Computed values

fluorinated monoclinic HfO$_2$(-111) surface (18.3 F/nm²), surface Hf atom (bonded to 7 O and F; 5.5 Å below the adsorbate-free surface's top heavy atom) beside intact adsorbed InMe3, adsorbate coverage of 0.76 per nm²; PBEsol ΔSCF on r²SCAN+rVV10 geometries (remark: its lab check passed, but had no case like this; the surface is metastable, as it has a lower form; partly dissociated, with a bond stretched by over 18%; its calibration, in a metal, may not carry over; at best metastable, as a reacted form is lower; a bond of the surface opens; less sure for a transition metal in a compound); E$_B$(Hf 4f7/2) (adsorbate-free surface E$_{vac}$ = 0, calibrated to one experimental line): 23.33 eV